Formula; System; Theory; Remark; ε∞ (E ⊥ c); ε_∞ parallel to c
wurtzite Al0.67Sc0.33N:O with 12.5% anion-site substitution and 4.17% of cation sites vacant for charge compensation; σ = 0, single SQS configuration, Al30Sc16N42O6; DFT (r2SCAN); the same calculation in r2SCAN+rVV10 missed its lab check; 4.71; 4.85
layer-ordered wurtzite AlN with B on 8.33% of cation sites, all in every second (0001) cation layer; fully relaxed Al44B4N48 supercell; DFT (LDA); the same calculation in r2SCAN+rVV10 missed its lab check; 4.53; 4.73
wz-Al0.67Sc0.33N:Zn,Hf with 2.08% Zn and 2.08% Hf as percentages of all cation sites; σ = 0, single SQS configuration, Al30Sc16HfZnN48; hybrid DFT (HSE06); the same calculation in r2SCAN+rVV10 missed its lab check; 4.81; 5.05
wurtzite ZnO with Si on 2.08% of the cation sites and compensating vacancies on 2.08% of the cation sites; stress-free, one quasi-random Zn46SiO48 cell; DFT (r2SCAN); the same calculation in r2SCAN+rVV10 missed its lab check; 4.23; 4.30
indium-doped wurtzite AlN (33.3% of cation sites); (0001)-oriented film at -1% biaxial strain, single Al32In16N48 special quasirandom structure; DFT-PBEsol; the same calculation in r2SCAN+rVV10 missed its lab check; 5.43; 5.74
gadolinium-doped wurtzite AlN (25% of cation sites); σ = 0, single SQS configuration, Al36Gd12N48; r²SCAN+rVV10; this method missed its lab check; 5.16; 5.22
wz-AlN:Ga,Gd with 16.7% Ga and 16.7% Gd as percentages of all cation sites; σ = 0, single SQS configuration, Al32Ga8Gd8N48; DFT (LDA); the same calculation in r2SCAN+rVV10 missed its lab check; 5.44; 5.53
wz-AlN:Sr,Ti with 25% Sr and 25% Ti as percentages of all cation sites; σ = 0, single SQS configuration, Al24Sr12Ti12N48; DFT-PBEsol; the same calculation in r2SCAN+rVV10 missed its lab check; 6.32; 6.37
iron-doped wurtzite GaN (8.33% of cation sites); σ = 0, single SQS configuration, Ga44Fe4N48; hybrid DFT (HSE06); the same calculation in r2SCAN+rVV10 missed its lab check; 5.31; 5.45
wz-Al0.67Sc0.33N:Ca,Ti with 4.17% Ca and 4.17% Ti as percentages of all cation sites; σ = 0, single SQS configuration, Al28Sc16Ti2Ca2N48; DFT (LDA); the same calculation in r2SCAN+rVV10 missed its lab check; 5.63; 5.97
wz-GaN:Be,Ge with 8.33% Be and 8.33% Ge as percentages of all cation sites; σ = 0, single SQS configuration, Ga40Be4Ge4N48; DFT (LDA); the same calculation in r2SCAN+rVV10 missed its lab check; 5.64; 5.85
wz-Al0.75Sc0.25N:Zn,Zr with 2.08% Zn and 2.08% Zr as percentages of all cation sites; σ = 0, single SQS configuration, Al34Sc12ZrZnN48; DFT (LDA); the same calculation in r2SCAN+rVV10 missed its lab check; 5.28; 5.54